Calculated properties

DFT (r2SCAN) run on O on As's site near the interface of Al2O3 on As-terminated In0.5Ga0.5As(001), 4.4 Å into the In0.5Ga0.5As from interface 1, the upper As-terminated (001) face of In0.5Ga0.5As against Al2O3 (remark: one site in one model; shallow levels aren't counted) finished: stable charge across the gap of In0.5Ga0.5As = 1 e